Relaxed structures from a DFT study of the Si-terminated fluorite CoSi2(111) / 4 atomic planes of hcp Ti(0001) / Si-terminated fluorite CoSi2(111) junction

They can include metastable forms and reference structures, such as a clean host or a free molecule. Learned potentials proposed many of the starting structures, and made any amorphous part.

The stack (Co56Si112Ti48), relaxed in r2SCAN under constraints:
216
Lattice="10.0195 0 0 -5.0098 8.6772 0 0 0 46" pbc="T T F"
Si 2.147 0.413 6.5
Si 8.588 1.653 6.5
Si 5.01 2.892 6.5
Si 1.431 4.132 6.5
Si -2.147 5.372 6.5
Si 4.294 6.611 6.5
Si 0.716 7.851 6.5
Co 0 0 7.251
Co 6.441 1.24 7.251
Co 2.863 2.479 7.251
Co -0.716 3.719 7.251
Co 5.725 4.958 7.251
Co 2.147 6.198 7.251
Co -1.431 7.438 7.251
Si 4.294 0.826 8.002
Si 0.716 2.066 8.002
Si 7.157 3.306 8.002
Si 3.578 4.545 8.002
Si 0 5.785 8.002
Si -3.578 7.024 8.002
Si 2.863 8.264 8.002
Si 0 0 9.552
Si 6.441 1.24 9.552
Si 2.863 2.479 9.552
Si -0.716 3.719 9.552
Si 5.725 4.958 9.552
Si 2.147 6.198 9.552
Si -1.431 7.438 9.552
Co 4.294 0.826 10.303
Co 0.716 2.066 10.303
Co 7.157 3.306 10.303
Co 3.578 4.545 10.303
Co 0 5.785 10.303
Co -3.578 7.024 10.303
Co 2.863 8.264 10.303
Si 2.147 0.413 11.054
Si 8.588 1.653 11.054
Si 5.01 2.892 11.054
Si 1.431 4.132 11.054
Si -2.147 5.372 11.054
Si 4.294 6.611 11.054
Si 0.716 7.851 11.054
Si 4.31 0.834 12.604
Si 0.72 2.082 12.609
Si 7.154 3.297 12.605
Si 3.568 4.55 12.61
Si 0.006 5.781 12.609
Si -3.578 7.024 12.601
Si 2.86 8.278 12.604
Co 2.168 0.424 13.337
Co -2.145 5.349 13.346
Co 0.727 7.856 13.35
Co 8.59 1.661 13.358
Co 5.012 2.898 13.358
Co 1.428 4.141 13.416
Co 4.28 6.629 13.352
Si 0.018 0.024 14.099
Si 6.447 1.245 14.131
Si 2.872 2.481 14.121
Si 5.709 4.972 14.098
Si 2.151 6.214 14.142
Si -1.419 7.416 14.08
Si -0.725 3.713 14.151
Si 2.203 0.403 15.567
Si 8.604 1.658 15.622
Si 5.006 2.922 15.617
Si -2.185 5.317 15.591
Si 4.277 6.687 15.591
Si 0.733 7.833 15.604
Si 1.426 4.137 15.681
Co 0.109 0.06 16.422
Co 5.653 5.04 16.421
Co -1.422 7.324 16.387
Co 6.446 1.236 16.482
Co 2.925 2.434 16.488
Co -0.817 3.683 16.543
Co 2.162 6.301 16.538
Si 4.344 0.694 16.936
Si -3.543 7.039 17.014
Si 0.751 2.166 17.121
Si 6.974 3.322 17.071
Si 3.5 4.548 17.091
Si 0.05 5.689 17.111
Si 2.961 8.414 17.076
Ti 2.253 0.37 18.328
Ti 4.369 6.721 18.328
Ti -2.225 5.365 18.406
Ti -0.551 7.46 18.9
Ti -0.314 0.694 18.991
Ti 5.224 4.298 19
Ti 2.596 3.032 19.137
Ti 1.859 5.658 19.148
Ti 4.96 1.637 19.176
Ti -0.04 3.705 19.265
Ti 7.624 2.398 19.351
Ti 1.938 8.354 19.416
Ti -3.454 7.135 20.295
Ti 4.014 5.817 21.019
Ti 6.74 4.346 21.144
Ti 3.989 0.1 21.222
Ti 1.391 1.425 21.185
Ti -0.893 5.795 21.189
Ti 1.576 4.215 21.415
Ti 4.189 3.003 21.464
Ti 3.912 8.607 21.471
Ti 6.445 1.345 21.704
Ti -1.117 2.7 21.866
Ti 1.512 7.212 21.915
Ti -2.788 8.209 22.841
Ti 4.77 7.018 23.389
Ti -2.499 5.365 23.462
Ti 2.512 2.562 23.653
Ti 0.076 4.263 23.721
Ti 2.538 5.45 23.727
Ti 0.173 1.054 23.85
Ti 4.956 4.439 23.833
Ti -0.46 6.976 23.872
Ti 7.618 0.105 24.109
Ti 4.901 0.91 24.242
Ti 6.969 2.784 24.198
Ti -3.201 7.318 25.101
Ti -0.774 2.568 25.848
Ti 1.378 6.977 25.843
Ti 2.393 1.143 25.903
Ti 4.291 2.973 25.978
Ti 1.7 4.111 26.007
Ti -1.222 5.152 25.983
Ti 3.906 6.316 25.954
Ti 6.659 1.281 26.581
Ti 6.05 4.921 26.56
Ti 0.061 0.118 26.656
Ti -0.981 7.664 26.763
Si 7.573 3.388 27.843
Si -3.312 7.107 27.829
Si 4.471 1.085 27.943
Si 0.971 2.206 27.91
Si 3.002 8.168 27.854
Si 3.821 4.624 27.972
Si 0.321 5.826 27.984
Co 2.364 0.502 28.542
Co 8.819 1.642 28.476
Co 5.361 3.024 28.516
Co -1.868 5.485 28.548
Co 4.578 6.677 28.546
Co 0.899 7.991 28.532
Co 1.705 4.215 28.65
Si 0.249 0.069 29.401
Si 6.706 1.331 29.398
Si 3.138 2.576 29.401
Si -0.474 3.768 29.377
Si 6.019 5.062 29.398
Si 2.399 6.306 29.405
Si -1.211 7.537 29.43
Si 2.398 0.505 30.889
Si 8.841 1.723 30.855
Si 5.29 2.993 30.875
Si -1.884 5.46 30.89
Si 4.56 6.7 30.888
Si 0.964 7.952 30.885
Si 1.694 4.22 30.958
Co -0.461 3.79 31.639
Co 0.255 0.095 31.653
Co 6.703 1.331 31.651
Co 3.141 2.565 31.651
Co 5.99 5.051 31.659
Co 2.403 6.299 31.654
Co -1.172 7.529 31.662
Si 4.563 0.915 32.408
Si 0.986 2.154 32.407
Si 7.418 3.393 32.403
Si 3.842 4.641 32.405
Si 0.257 5.867 32.406
Si -3.319 7.119 32.411
Si 3.124 8.36 32.406
Si 0.265 0.095 33.958
Si 6.707 1.335 33.958
Si 3.128 2.575 33.958
Si -0.45 3.814 33.958
Si 5.991 5.054 33.958
Si 2.412 6.293 33.958
Si -1.166 7.533 33.958
Co 4.559 0.922 34.709
Co 0.981 2.161 34.709
Co 7.422 3.401 34.709
Co 3.844 4.641 34.709
Co 0.265 5.88 34.709
Co -3.313 7.12 34.709
Co 3.128 8.359 34.709
Si 2.412 0.509 35.46
Si 8.854 1.748 35.46
Si 5.275 2.988 35.46
Si 1.697 4.227 35.46
Si -1.882 5.467 35.46
Si 4.559 6.706 35.46
Si 0.981 7.946 35.46
Si 4.559 0.922 37.01
Si 0.981 2.161 37.01
Si 7.422 3.401 37.01
Si 3.844 4.641 37.01
Si 0.265 5.88 37.01
Si -3.313 7.12 37.01
Si 3.128 8.359 37.01
Co 2.412 0.509 37.761
Co 8.854 1.748 37.761
Co 5.275 2.988 37.761
Co 1.697 4.227 37.761
Co -1.882 5.467 37.761
Co 4.559 6.706 37.761
Co 0.981 7.946 37.761
Si 0.265 0.095 38.512
Si 6.707 1.335 38.512
Si 3.128 2.575 38.512
Si -0.45 3.814 38.512
Si 5.991 5.054 38.512
Si 2.412 6.293 38.512
Si -1.166 7.533 38.512

The stack (Co56Si112Ti48), relaxed in r2SCAN under constraints:
216
Lattice="10.0195 0 0 -5.0098 8.6772 0 0 0 46" pbc="T T F"
Si 2.147 0.413 6.5
Si 8.588 1.653 6.5
Si 5.01 2.892 6.5
Si 1.431 4.132 6.5
Si -2.147 5.372 6.5
Si 4.294 6.611 6.5
Si 0.716 7.851 6.5
Co 0 0 7.251
Co 6.441 1.24 7.251
Co 2.863 2.479 7.251
Co -0.716 3.719 7.251
Co 5.725 4.958 7.251
Co 2.147 6.198 7.251
Co -1.431 7.438 7.251
Si 4.294 0.826 8.002
Si 0.716 2.066 8.002
Si 7.157 3.306 8.002
Si 3.578 4.545 8.002
Si 0 5.785 8.002
Si -3.578 7.024 8.002
Si 2.863 8.264 8.002
Si 0 0 9.552
Si 6.441 1.24 9.552
Si 2.863 2.479 9.552
Si -0.716 3.719 9.552
Si 5.725 4.958 9.552
Si 2.147 6.198 9.552
Si -1.431 7.438 9.552
Co 4.294 0.826 10.303
Co 0.716 2.066 10.303
Co 7.157 3.306 10.303
Co 3.578 4.545 10.303
Co 0 5.785 10.303
Co -3.578 7.024 10.303
Co 2.863 8.264 10.303
Si 2.147 0.413 11.054
Si 8.588 1.653 11.054
Si 5.01 2.892 11.054
Si 1.431 4.132 11.054
Si -2.147 5.372 11.054
Si 4.294 6.611 11.054
Si 0.716 7.851 11.054
Si 4.288 0.839 12.604
Si 0.73 2.072 12.604
Si 7.163 3.319 12.61
Si 3.577 4.536 12.604
Si -0.007 5.787 12.609
Si -3.569 7.022 12.609
Si 2.864 8.268 12.601
Co 8.61 1.666 13.346
Co 4.296 6.594 13.342
Co 0.701 7.867 13.346
Co 2.154 0.419 13.357
Co 5.012 2.897 13.357
Co 1.435 4.132 13.355
Co -2.141 5.378 13.411
Si 6.462 1.258 14.094
Si 2.868 2.483 14.136
Si -0.701 3.719 14.134
Si 5.723 4.956 14.129
Si 2.129 6.208 14.089
Si -1.429 7.455 14.139
Si -4.999 8.66 14.091
Si 2.149 0.407 15.616
Si 8.656 1.645 15.585
Si 5.033 2.896 15.616
Si 1.425 4.145 15.612
Si 4.26 6.572 15.579
Si 0.699 7.916 15.587
Si -2.14 5.378 15.676
Co 6.548 1.28 16.416
Co 2.064 6.267 16.405
Co 5.004 8.574 16.411
Co 2.866 2.485 16.497
Co -0.637 3.67 16.513
Co 5.65 4.931 16.501
Co -1.413 7.541 16.521
Si 4.403 0.966 17.041
Si 0.78 1.927 17.031
Si 3.435 4.576 17.001
Si 2.87 8.26 17.016
Si 7.2 3.381 17.091
Si -0.084 5.794 17.093
Si -3.527 6.955 17.093
Ti 8.647 1.578 18.364
Ti 4.211 6.59 18.373
Ti 0.757 7.94 18.389
Ti 1.737 5.5 18.938
Ti 6.081 1.971 18.986
Ti -4.223 8.649 18.953
Ti -1.003 4.299 19.141
Ti 6.383 4.911 19.15
Ti -1.797 6.872 19.167
Ti 3.291 0.886 19.31
Ti 1.293 2.877 19.322
Ti 3.998 3.618 19.265
Ti 2.899 8.234 20.442
Ti 7.93 2.482 21.089
Ti 0.357 6.71 21.113
Ti 5.493 6.79 21.12
Ti 5.318 0.916 21.3
Ti 0.426 1.105 21.35
Ti 3.028 5.29 21.275
Ti -2.117 5.329 21.371
Ti 2.918 2.448 21.635
Ti 5.375 3.813 21.763
Ti 0.49 3.854 21.833
Ti -2.103 8.31 21.828
Ti 3.806 6.762 23.211
Ti 8.746 1.078 23.251
Ti 1.144 8.172 23.253
Ti -1.448 3.852 23.708
Ti 6.295 5.477 23.709
Ti -1.159 6.615 23.712
Ti 6.457 2.185 23.811
Ti 1.366 5.639 23.822
Ti -4.095 8.161 23.824
Ti 3.986 1.229 24.075
Ti 1.326 2.114 24.084
Ti 3.442 3.978 24.073
Ti 2.909 8.193 25.15
Ti 0.478 4.115 25.836
Ti -2.334 8.168 25.837
Ti 8.59 2.262 25.896
Ti 5.58 3.682 25.852
Ti 4.931 6.26 25.886
Ti 0.216 7.417 25.905
Ti -2.106 5.319 26.017
Ti 2.913 2.429 26.515
Ti 0.201 0.097 26.631
Ti 6.27 1.24 26.618
Ti 2.252 5.916 26.638
Si 4.227 0.605 27.841
Si 0.676 2.192 27.833
Si 3.827 4.469 27.85
Si 2.904 8.205 27.795
Si 7.209 3.292 27.917
Si 0.001 5.703 27.918
Si -3.49 6.935 27.906
Co 2.113 0.42 28.465
Co 8.599 1.595 28.511
Co 5.041 2.732 28.473
Co 1.573 4.109 28.473
Co 4.361 6.583 28.511
Co 0.775 7.758 28.514
Co -2.101 5.311 28.623
Si 6.485 1.147 29.367
Si 2.908 2.419 29.356
Si -0.641 3.664 29.36
Si 5.764 4.873 29.361
Si 2.223 6.154 29.371
Si -1.407 7.401 29.358
Si 5.03 8.637 29.368
Si 2.179 0.369 30.83
Si 5.054 2.813 30.834
Si 1.5 4.081 30.834
Si 8.632 1.594 30.851
Si -2.098 5.313 30.927
Si 4.345 6.558 30.851
Si 0.765 7.789 30.853
Co 6.489 1.18 31.62
Co 2.912 2.42 31.613
Co -0.649 3.659 31.612
Co 5.765 4.885 31.612
Co 2.198 6.139 31.62
Co -1.392 7.395 31.611
Co -4.96 8.621 31.619
Si 4.343 0.773 32.368
Si 0.772 2.006 32.368
Si 7.215 3.245 32.369
Si 3.625 4.483 32.368
Si 0.049 5.735 32.369
Si -3.535 6.962 32.369
Si 2.914 8.206 32.375
Si 6.495 1.186 33.92
Si 2.916 2.425 33.92
Si -0.662 3.665 33.92
Si 5.779 4.904 33.92
Si 2.201 6.144 33.92
Si -1.378 7.384 33.92
Si -4.956 8.623 33.92
Co 4.348 0.772 34.671
Co 0.769 2.012 34.671
Co 7.21 3.252 34.671
Co 3.632 4.491 34.671
Co 0.054 5.731 34.671
Co -3.525 6.97 34.671
Co 2.916 8.21 34.671
Si 2.201 0.359 35.423
Si 8.642 1.599 35.423
Si 5.063 2.838 35.423
Si 1.485 4.078 35.423
Si -2.093 5.318 35.423
Si 4.348 6.557 35.423
Si 0.769 7.797 35.423
Si 4.348 0.772 36.972
Si 0.769 2.012 36.972
Si 7.21 3.252 36.972
Si 3.632 4.491 36.972
Si 0.054 5.731 36.972
Si -3.525 6.97 36.972
Si 2.916 8.21 36.972
Co 2.201 0.359 37.723
Co 8.642 1.599 37.723
Co 5.063 2.838 37.723
Co 1.485 4.078 37.723
Co -2.093 5.318 37.723
Co 4.348 6.557 37.723
Co 0.769 7.797 37.723
Si 6.495 1.186 38.474
Si 2.916 2.425 38.474
Si -0.662 3.665 38.474
Si 5.779 4.904 38.474
Si 2.201 6.144 38.474
Si -1.378 7.384 38.474
Si -4.956 8.623 38.474

The stack (Co56Si112Ti48), relaxed in r2SCAN under constraints:
216
Lattice="10.0195 0 0 -5.0098 8.6772 0 0 0 46" pbc="T T F"
Si 2.147 0.413 6.5
Si 8.588 1.653 6.5
Si 5.01 2.892 6.5
Si 1.431 4.132 6.5
Si -2.147 5.372 6.5
Si 4.294 6.611 6.5
Si 0.716 7.851 6.5
Co 0 0 7.251
Co 6.441 1.24 7.251
Co 2.863 2.479 7.251
Co -0.716 3.719 7.251
Co 5.725 4.958 7.251
Co 2.147 6.198 7.251
Co -1.431 7.438 7.251
Si 4.294 0.826 8.002
Si 0.716 2.066 8.002
Si 7.157 3.306 8.002
Si 3.578 4.545 8.002
Si 0 5.785 8.002
Si -3.578 7.024 8.002
Si 2.863 8.264 8.002
Si 0 0 9.552
Si 6.441 1.24 9.552
Si 2.863 2.479 9.552
Si -0.716 3.719 9.552
Si 5.725 4.958 9.552
Si 2.147 6.198 9.552
Si -1.431 7.438 9.552
Co 4.294 0.826 10.303
Co 0.716 2.066 10.303
Co 7.157 3.306 10.303
Co 3.578 4.545 10.303
Co 0 5.785 10.303
Co -3.578 7.024 10.303
Co 2.863 8.264 10.303
Si 2.147 0.413 11.054
Si 8.588 1.653 11.054
Si 5.01 2.892 11.054
Si 1.431 4.132 11.054
Si -2.147 5.372 11.054
Si 4.294 6.611 11.054
Si 0.716 7.851 11.054
Si 4.309 0.815 12.608
Si 0.737 2.084 12.6
Si 7.163 3.314 12.603
Si 3.592 4.54 12.601
Si 0.022 5.775 12.604
Si -3.574 7.033 12.612
Si 2.883 8.271 12.603
Co 8.618 1.681 13.333
Co 2.157 0.438 13.368
Co 5.018 2.881 13.355
Co 1.46 4.137 13.381
Co -2.126 5.37 13.354
Co 4.287 6.603 13.378
Co 0.748 7.835 13.357
Si 10.014 0.002 14.082
Si 6.486 1.237 14.091
Si -0.679 3.727 14.15
Si 5.74 4.969 14.076
Si -1.416 7.442 14.075
Si 2.878 2.496 14.168
Si 2.157 6.178 14.18
Si 2.1 0.453 15.621
Si 8.644 1.681 15.589
Si 5.058 2.935 15.585
Si 1.473 4.131 15.641
Si -2.104 5.383 15.61
Si 0.779 7.802 15.594
Si 4.242 6.572 15.665
Co 6.562 1.227 16.4
Co 5.74 4.928 16.402
Co -1.445 7.497 16.391
Co 4.965 8.674 16.391
Co -0.641 3.683 16.506
Co 2.93 2.536 16.579
Co 2.063 6.175 16.613
Si 4.378 0.852 16.673
Si -3.61 7.031 16.951
Si 7.242 3.419 17.05
Si -0.212 5.826 17.249
Si 2.918 8.169 17.198
Si 0.735 1.914 17.277
Si 3.695 4.601 17.325
Ti 1.343 4.191 18.329
Ti 0.579 8.094 18.323
Ti 5.376 2.357 18.446
Ti 8.387 1.655 18.477
Ti 2.897 0.805 18.636
Ti 5.181 8.19 18.94
Ti 5.846 5.104 19.007
Ti -2.164 6.835 18.994
Ti -1.401 4.303 19.261
Ti 2.888 6.373 19.294
Ti 3.473 3.522 19.734
Ti 0.889 2.088 19.933
Ti -0.151 6.869 20.693
Ti 1.954 8.663 20.654
Ti 4.432 1.083 20.992
Ti 6.595 2.96 21.08
Ti 4.944 6.512 21.198
Ti -3.045 8.375 21.163
Ti 1.587 4.908 21.348
Ti 9.456 0.629 21.353
Ti -2.387 5.492 21.564
Ti -0.705 3.354 21.864
Ti 4.132 4.069 22.192
Ti 1.857 2.39 22.317
Ti 2.855 6.909 22.805
Ti 7.692 1.119 23.204
Ti 0.325 8.012 23.22
Ti 5.347 2.161 23.675
Ti -0.164 5.341 23.704
Ti -2.299 7.362 23.68
Ti 5.327 5.67 23.763
Ti 7.587 3.876 23.962
Ti -4.858 8.472 23.96
Ti 2.833 1.523 24.387
Ti 2.438 4.426 24.392
Ti 0.001 2.472 24.704
Ti 2.361 8.014 25.134
Ti 4.752 3.665 25.884
Ti -0.897 6.849 25.872
Ti 4.927 0.704 25.99
Ti 7.296 2.065 25.981
Ti 6.742 5.666 26.061
Ti 4.123 6.401 26.098
Ti -3.038 8.513 26.237
Ti -1.046 4.057 26.746
Ti 9.457 0.422 26.819
Ti 2.152 2.731 26.795
Ti 1.414 6.129 26.833
Si 2.117 8.608 27.754
Si 6.512 3.592 27.982
Si 3.592 0.983 28.13
Si 3.101 4.769 28.056
Si 5.786 7.218 28.117
Si 0.114 2.356 28.229
Si -0.612 6.015 28.284
Co 4.387 3.056 28.643
Co 3.602 6.917 28.637
Co 0.097 8.078 28.637
Co 7.976 1.947 28.656
Co -2.732 5.619 28.698
Co 1.462 0.647 28.753
Co 0.894 4.366 28.793
Si 5.852 1.466 29.487
Si 5.108 5.184 29.496
Si 9.329 0.244 29.558
Si 2.274 2.696 29.589
Si -1.336 3.956 29.573
Si 1.552 6.464 29.571
Si -2.076 7.694 29.553
Si 7.963 1.894 31.021
Si 4.413 3.118 31.016
Si 3.669 6.862 31.016
Si 0.103 8.1 31.008
Si 1.52 0.655 31.073
Si 0.836 4.374 31.086
Si -2.762 5.615 31.056
Co 9.393 0.239 31.804
Co 5.831 1.475 31.781
Co 2.276 2.718 31.821
Co -1.335 3.959 31.805
Co 5.104 5.203 31.759
Co 1.529 6.454 31.811
Co -2.043 7.681 31.803
Si 6.533 3.547 32.546
Si 5.825 7.263 32.549
Si 3.699 1.063 32.551
Si 0.109 2.308 32.553
Si 2.975 4.798 32.554
Si -0.615 6.03 32.553
Si 2.248 8.509 32.556
Si 9.424 0.246 34.103
Si 5.846 1.485 34.103
Si 2.268 2.725 34.103
Si -1.311 3.964 34.103
Si 5.13 5.204 34.103
Si 1.552 6.444 34.103
Si -2.026 7.683 34.103
Co 3.699 1.072 34.854
Co 0.121 2.312 34.854
Co 6.562 3.551 34.854
Co 2.983 4.791 34.854
Co -0.595 6.03 34.854
Co -4.174 7.27 34.854
Co 2.268 8.51 34.854
Si 1.552 0.659 35.606
Si 7.993 1.898 35.606
Si 4.415 3.138 35.606
Si 0.836 4.378 35.606
Si -2.742 5.617 35.606
Si 3.699 6.857 35.606
Si 0.121 8.096 35.606
Si 3.699 1.072 37.155
Si 0.121 2.312 37.155
Si 6.562 3.551 37.155
Si 2.983 4.791 37.155
Si -0.595 6.03 37.155
Si -4.174 7.27 37.155
Si 2.268 8.51 37.155
Co 1.552 0.659 37.906
Co 7.993 1.898 37.906
Co 4.415 3.138 37.906
Co 0.836 4.378 37.906
Co -2.742 5.617 37.906
Co 3.699 6.857 37.906
Co 0.121 8.096 37.906
Si 9.424 0.246 38.657
Si 5.846 1.485 38.657
Si 2.268 2.725 38.657
Si -1.311 3.964 38.657
Si 5.13 5.204 38.657
Si 1.552 6.444 38.657
Si -2.026 7.683 38.657

The stack (Co56Si112Ti48), relaxed in r2SCAN under constraints:
216
Lattice="10.0195 0 0 -5.0098 8.6772 0 0 0 46" pbc="T T F"
Si 2.147 0.413 6.5
Si 8.588 1.653 6.5
Si 5.01 2.892 6.5
Si 1.431 4.132 6.5
Si -2.147 5.372 6.5
Si 4.294 6.611 6.5
Si 0.716 7.851 6.5
Co 0 0 7.251
Co 6.441 1.24 7.251
Co 2.863 2.479 7.251
Co -0.716 3.719 7.251
Co 5.725 4.958 7.251
Co 2.147 6.198 7.251
Co -1.431 7.438 7.251
Si 4.294 0.826 8.002
Si 0.716 2.066 8.002
Si 7.157 3.306 8.002
Si 3.578 4.545 8.002
Si 0 5.785 8.002
Si -3.578 7.024 8.002
Si 2.863 8.264 8.002
Si 0 0 9.552
Si 6.441 1.24 9.552
Si 2.863 2.479 9.552
Si -0.716 3.719 9.552
Si 5.725 4.958 9.552
Si 2.147 6.198 9.552
Si -1.431 7.438 9.552
Co 4.294 0.826 10.303
Co 0.716 2.066 10.303
Co 7.157 3.306 10.303
Co 3.578 4.545 10.303
Co 0 5.785 10.303
Co -3.578 7.024 10.303
Co 2.863 8.264 10.303
Si 2.147 0.413 11.054
Si 8.588 1.653 11.054
Si 5.01 2.892 11.054
Si 1.431 4.132 11.054
Si -2.147 5.372 11.054
Si 4.294 6.611 11.054
Si 0.716 7.851 11.054
Si 4.293 0.828 12.603
Si 0.712 2.079 12.603
Si 7.171 3.312 12.603
Si 3.583 4.563 12.609
Si -0.005 5.772 12.604
Si -3.589 7.028 12.609
Si 2.87 8.256 12.609
Co 8.598 1.656 13.347
Co 5.029 2.907 13.34
Co 0.716 7.826 13.342
Co 2.13 0.431 13.351
Co 1.433 4.138 13.358
Co -2.148 5.371 13.359
Co 4.295 6.619 13.423
Si 0.002 0.016 14.143
Si 6.451 1.219 14.071
Si 2.881 2.502 14.097
Si -0.709 3.722 14.135
Si 5.734 4.961 14.131
Si 2.141 6.19 14.141
Si -1.453 7.449 14.089
Si 2.12 0.493 15.595
Si 8.606 1.637 15.598
Si 5.071 2.891 15.575
Si 1.455 4.136 15.621
Si -2.16 5.388 15.616
Si 0.673 7.791 15.583
Si 4.288 6.606 15.69
Co 6.448 1.115 16.376
Co 2.985 2.54 16.422
Co -1.528 7.509 16.409
Co 0.014 0.121 16.545
Co -0.711 3.71 16.488
Co 5.795 4.907 16.521
Co 2.048 6.161 16.533
Si 4.318 0.833 16.922
Si 7.196 3.153 16.931
Si -0.183 5.828 17.024
Si 0.855 2.232 17.084
Si -3.676 7.04 17.105
Si 2.895 8.174 17.089
Si 3.623 4.616 17.152
Ti 2.29 0.536 18.371
Ti 5.144 2.728 18.405
Ti 0.559 7.903 18.441
Ti 7.453 1.228 18.899
Ti -1.985 6.699 18.978
Ti 2.577 3.251 19.091
Ti 2.777 6.316 19.129
Ti 4.802 8.111 19.11
Ti -2.195 4.022 19.167
Ti 5.345 5.427 19.152
Ti 0.403 4.921 19.262
Ti -0.061 2.143 19.41
Ti 4.382 0.898 20.599
Ti -3.165 8.231 21.054
Ti 1.898 8.197 21.114
Ti 6.825 2.457 21.209
Ti 4.315 3.701 21.185
Ti -0.457 6.738 21.194
Ti -2.994 5.287 21.403
Ti 1.992 5.102 21.471
Ti 4.426 6.773 21.477
Ti 9.389 0.906 21.649
Ti 1.789 2.377 21.594
Ti -0.659 3.714 21.586
Ti 5.252 2.351 23.345
Ti 2.833 0.88 23.402
Ti 0.271 8.219 23.41
Ti 5.206 5.161 23.518
Ti -2.38 6.832 23.525
Ti 2.607 6.647 23.592
Ti 7.816 0.801 23.784
Ti 0.069 5.196 23.803
Ti -4.704 8.233 23.811
Ti 2.777 3.704 23.941
Ti 7.733 3.737 23.881
Ti 0.24 2.359 24.396
Ti 4.683 1.114 25.585
Ti -0.79 7.014 25.735
Ti 4.287 6.506 25.843
Ti 1.809 7.913 25.826
Ti 2.045 0.006 25.905
Ti 4.83 3.823 25.885
Ti -3.165 5.617 25.867
Ti 1.596 5.236 26.019
Ti 7.189 2.029 26.095
Ti 9.497 0.528 26.59
Ti 2.332 2.72 26.624
Ti -0.946 4.03 26.555
Si -4.011 7.317 27.844
Si 3.767 1.023 27.912
Si 6.737 3.759 27.907
Si 3.288 4.893 27.891
Si -0.206 6.105 27.973
Si 7.445 0.103 28.064
Si 0.304 2.423 28.073
Co 4.607 3.134 28.45
Co -2.437 5.771 28.463
Co 3.836 7.026 28.474
Co 0.323 8.223 28.507
Co 1.636 0.716 28.573
Co 8.194 2.14 28.62
Co 1.14 4.425 28.586
Si 5.343 5.327 29.305
Si 9.57 0.365 29.42
Si 6.035 1.619 29.397
Si 2.502 2.762 29.401
Si -1.061 4.142 29.413
Si 1.772 6.545 29.379
Si -1.843 7.797 29.374
Si 1.741 0.754 30.899
Si 8.19 2.037 30.925
Si 4.62 3.24 30.852
Si 1.065 4.484 30.907
Si -2.528 5.743 30.855
Si 3.898 6.972 30.864
Si 0.321 8.212 30.861
Co 6.044 1.6 31.649
Co 2.492 2.825 31.644
Co 5.337 5.314 31.573
Co 1.761 6.562 31.637
Co -1.821 7.796 31.637
Co 9.613 0.349 31.655
Co -1.103 4.107 31.654
Si 3.911 1.177 32.393
Si 0.33 2.428 32.393
Si 6.762 3.677 32.387
Si 3.202 4.906 32.386
Si -0.382 6.161 32.391
Si -3.97 7.371 32.387
Si 2.461 8.621 32.392
Si 9.633 0.363 33.942
Si 6.054 1.603 33.942
Si 2.476 2.843 33.942
Si -1.103 4.082 33.942
Si 5.338 5.322 33.942
Si 1.76 6.561 33.942
Si -1.818 7.801 33.942
Co 3.907 1.19 34.693
Co 0.329 2.429 34.693
Co 6.77 3.669 34.693
Co 3.191 4.909 34.693
Co -0.387 6.148 34.693
Co -3.965 7.388 34.693
Co 2.476 8.627 34.693
Si 1.76 0.777 35.444
Si 8.201 2.016 35.444
Si 4.623 3.256 35.444
Si 1.044 4.495 35.444
Si -2.534 5.735 35.444
Si 3.907 6.975 35.444
Si 0.329 8.214 35.444
Si 3.907 1.19 36.994
Si 0.329 2.429 36.994
Si 6.77 3.669 36.994
Si 3.191 4.909 36.994
Si -0.387 6.148 36.994
Si -3.965 7.388 36.994
Si 2.476 8.627 36.994
Co 1.76 0.777 37.745
Co 8.201 2.016 37.745
Co 4.623 3.256 37.745
Co 1.044 4.495 37.745
Co -2.534 5.735 37.745
Co 3.907 6.975 37.745
Co 0.329 8.214 37.745
Si 9.633 0.363 38.496
Si 6.054 1.603 38.496
Si 2.476 2.843 38.496
Si -1.103 4.082 38.496
Si 5.338 5.322 38.496
Si 1.76 6.561 38.496
Si -1.818 7.801 38.496
